First-principles data

Q: What does r2SCAN+U+rVV10 give for Cs2Mn3Br8 [C2/m]?
A: The E_above_hull is 72 meV per atom and the D_calc is 3.91 g/cc.